Compound  Symmetry  System  Method  Remark  Result
rhombohedral ScAsO<sub>3</sub>  R3m, no. 160  -  PBEsol  -  bulk modulus 90 GPa
tetragonal Ba<sub>2</sub>Pd<sub>4</sub>ZnAs<sub>3</sub>  P-4m2, no. 115  neutral Zn<sub>As</sub> (5-fold site), 30-atom simulation cell, with respect to the elemental phases  OFR2  doubtful: it includes the strain energy of another functional's geometry  defect formation enthalpy ΔH<sub>f</sub> 0.78 eV